DFT results

| compound | space group | case | experimental value | method | remark | result |
|---|---|---|---|---|---|---|
| Al1 Ni3 Rh3 Ru1 | R3m, No. 160 | - | - | r2SCAN meta-GGA | - | near-Fermi-level density of states (DOS, window half-width ≈ 0.2 eV) 1.246 states/eV per atom |
| Co1 Ir1 Ni6 | P4/mmm, No. 123 | - | - | r2SCAN meta-GGA | - | near-Fermi-level density of states (DOS, window half-width ≈ 0.2 eV) 1.232 states/eV per atom; spin polarization near EF -72.88 %; max. atomic spin moment ms 1.976 μB |
| Fe2 Re1 Si3 | Cmmm, No. 65 | - | - | PBEsol+SOC | - | near-Fermi-level density of states (DOS, window half-width ≈ 0.2 eV) 0.673 states/eV per atom; max. atomic spin moment ms 1.523 μB; largest orbital moment magnitude on any atom 0.038 μB |
| Na1 Nd1 O2 | R3̄m, No. 166 | at p = 3 GPa | - | PBEsol+SOC | - | near-Fermi-level density of states (DOS, window half-width ≈ 0.2 eV) 1.059 states/eV per atom; max. atomic spin moment ms 2.793 μB; largest orbital moment magnitude on any atom 1.680 μB |
| Co3 Cu3 Sn2 | Amm2, No. 38 | - | - | vdW-DF2 | - | near-Fermi-level density of states (DOS, window half-width ≈ 0.2 eV) 0.901 states/eV per atom; spin polarization near EF -40.52 %; max. atomic spin moment ms 0.972 μB |
| As1 Mg1 Ni1 | F4̄3m, No. 216 | same cell size and shape as NiZnAs | - | AM05 | - | near-Fermi-level density of states (DOS, window half-width ≈ 0.2 eV) 0.486 states/eV per atom; Fermi velocity averaged over the Fermi surface 6.176 10⁵ m/s; max. atomic spin moment ms 0.000 μB |
| Ge2 Pb2 Si1 | Cm, No. 8 | - | - | r²SCAN+rVV10 | doubtful: the k-mesh, or the interpolation on it, may be too coarse | near-Fermi-level density of states (DOS, window half-width ≈ 0.2 eV) 0.144 states/eV per atom |
| L10 NiFe | - | - | Fe0.5Ni0.5 (alloy, Fm-3m): ordered moment = 2.6 μB (for Fe, neutron diffraction and magnetometry) | r2SCAN meta-GGA | - | near-Fermi-level density of states (DOS, window half-width ≈ 0.2 eV) 0.605 states/eV per atom; Fermi velocity averaged over the Fermi surface 5.214 10⁵ m/s; spin polarization near EF -55.54 %; max. atomic spin moment ms 2.951 μB |
| B4 V1 | Immm, No. 71 | - | - | WC | - | near-Fermi-level density of states (DOS, window half-width ≈ 0.2 eV) 0.328 states/eV per atom |
| Fe1 Nb6 Rh1 | Pm3̄, No. 200 | - | - | BEEF-vdW | - | near-Fermi-level density of states (DOS, window half-width ≈ 0.2 eV) 0.776 states/eV per atom; Hill shear modulus 81.71 GPa; modulus of elasticity (Hill average) 215.2 GPa; elastic constant C11 375.4 GPa; elastic constant C12 106.4 GPa; elastic constant C44 57.85 GPa |
| nickel nitride | P6₃22, No. 182 | [11̄00] axis strained uniaxially by +0.5% | - | DFT (PBEsol) | - | near-Fermi-level density of states (DOS, window half-width ≈ 0.2 eV) 0.598 states/eV per atom; strain energy per atom 0.147 meV per atom; applied uniaxial stress (σ > 0 for tension) 0.990 GPa |
| Ag1 Al1 Cu2 | Pm, No. 6 | [010] axis strained uniaxially by +1.2% | - | DFT (PBEsol) | - | near-Fermi-level density of states (DOS, window half-width ≈ 0.2 eV) 0.281 states/eV per atom; applied uniaxial stress (σ > 0 for tension) 0.832 GPa |
| B31 nickel monosilicide | - | [001]–[100] shear strain: +5.4% | - | DFT-LDA | - | near-Fermi-level density of states (DOS, window half-width ≈ 0.2 eV) 0.277 states/eV per atom |
| Cr1 Mo1 Pt6 | P4/mmm, No. 123 | biaxial ε∥ = +3%, (100) plane | - | BEEF-vdW | - | near-Fermi-level density of states (DOS, window half-width ≈ 0.2 eV) 0.859 states/eV per atom; spin polarization near EF 43.59 %; max. atomic spin moment ms 3.282 μB |
| Cd3 La2 Pt3 | Amm2, No. 38 | - | - | optB88-vdW | - | near-Fermi-level density of states (DOS, window half-width ≈ 0.2 eV) 0.572 states/eV per atom |
| MoPd4 | R-3m | - | - | DFT (PBEsol) | - | near-Fermi-level density of states (DOS, window half-width ≈ 0.2 eV) 1.209 states/eV per atom; Hill shear modulus 63.82 GPa; modulus of elasticity (Hill average) 174.5 GPa; elastic constant C11 319.9 GPa; elastic constant C12 212.0 GPa; elastic constant C13 129.5 GPa |
| Fe2 Y1 | Fd3̄m, No. 227 | - | ordered moment = 1.77 μB (MgCu2 type, for Fe) | r²SCAN+SOC | - | near-Fermi-level density of states (DOS, window half-width ≈ 0.2 eV) 0.860 states/eV per atom; max. atomic spin moment ms 2.349 μB; largest orbital moment magnitude on any atom 0.036 μB |
| B20 PtAl | - | - | - | DFT (PBEsol) | - | near-Fermi-level density of states (DOS, window half-width ≈ 0.2 eV) 0.210 states/eV per atom; Hill shear modulus 80.82 GPa; modulus of elasticity (Hill average) 214.0 GPa; elastic constant C11 318.0 GPa; elastic constant C12 144.9 GPa; elastic constant C44 77.23 GPa |
| Mn2 Ni2 Pd1 Pt1 | P4/mmm, No. 123 | at p = 6 GPa | - | r2SCAN meta-GGA | - | near-Fermi-level density of states (DOS, window half-width ≈ 0.2 eV) 0.551 states/eV per atom; spin polarization near EF -43.21 %; max. atomic spin moment ms 3.900 μB; mL (most magnetic element) 0.010 μB |
| Cr1 Li2 Na1 O4 | I4̄2m, No. 121 | - | - | TASK | - | near-Fermi-level density of states (DOS, window half-width ≈ 0.2 eV) 0.396 states/eV per atom; spin polarization near EF 100 %; max. atomic spin moment ms 1.091 μB |
| ordered Al₀.₅Ga₀.₅ | Amm2, No. 38 | - | - | r2SCAN meta-GGA | - | near-Fermi-level density of states (DOS, window half-width ≈ 0.2 eV) 0.335 states/eV per atom |
| Ag1 Co4 | I4/m, No. 87 | - | - | DFT-LDA | - | near-Fermi-level density of states (DOS, window half-width ≈ 0.2 eV) 0.987 states/eV per atom; spin polarization near EF -67.07 %; max. atomic spin moment ms 1.619 μB |
| Au2 Ir1 Sc4 Zn1 | R3̄m, No. 166 | same cell size and shape as Sc₄IrCu₂Zn | - | HSE06 hybrid DFT | - | near-Fermi-level density of states (DOS, window half-width ≈ 0.2 eV) 0.487 states/eV per atom |
| CaNiSn | P4/nmm | +1% uniaxial strain along [001] | - | DFT (PBEsol) | - | near-Fermi-level density of states (DOS, window half-width ≈ 0.2 eV) 0.726 states/eV per atom; strain energy per atom 0.473 meV per atom; applied uniaxial stress (σ > 0 for tension) 0.759 GPa |